Simulation summary

## Ca and Nb co-doped wurtzite GaN (25% and 12.5% of cation sites, respectively), stress-free, Ga$_{30}$Ca$_{12}$Nb$_{6}$N$_{48}$ SQS supercell, one configuration, monodomain
r²SCAN+rVV10 results
remark: not checked against measurements
piezoelectric coefficient e$_{31}$: -0.74 C/m2
piezoelectric coefficient e$_{15}$: -0.41 C/m2
effective e$_{31}$ of a clamped film: -0.89 C/m2

## gas-phase DEA reaction MoF$_{5}$(SH) + e⁻ → MoF$_{4}$(SH) + F⁻
CCSD(T)//ωB97X-D3(BJ) results
remark: not checked against measurements; some of this molecule's thresholds have a large triples correction
minimum energy thermochemically required for the reaction at 0 K: -0.30 eV